First-principles data

## scandium iron zinc boride Sc2Fe5ZnB2 [No. 127]
DFT-r2SCAN results
ΔHf: -0.17 eV/atom

## LaNb2Ir2 [I4/mmm]
DFT-r2SCAN results
ΔHf: -0.63 eV/atom

## calcium silver oxide Ca3AgO [No. 221]
DFT-r2SCAN results
ΔHf: -1.35 eV/atom

## Ba8Mg2In intermetallic [No. 71]
DFT-r2SCAN results
ΔHf: -0.07 eV/atom

## Pb9O4Br10 [No. 85]
r2SCAN+rVV10 results
ΔHf: -1.19 eV/atom

## V6NiPd intermetallic [No. 200]
DFT-r2SCAN results
ΔHf: -0.15 eV/atom

## lanthanum tin silicide La12SnSi6 [No. 204]
DFT-r2SCAN results
ΔHf: -0.64 eV/atom

## RuV3S6 [P-1]
DFT-r2SCAN results
ΔHf: -1.04 eV/atom

## HfMnRu2 [P4/mmm]
DFT-r2SCAN results
ΔHf: -0.48 eV/atom

## La4Ir6O19 [I23]
DFT-r2SCAN results
ΔHf: -1.90 eV/atom

## MgCu2As2 [I4/mmm]
DFT-r2SCAN results
ΔHf: -0.08 eV/atom

## PdPt6Zn2 intermetallic [No. 12]
DFT-r2SCAN results
ΔHf: -0.27 eV/atom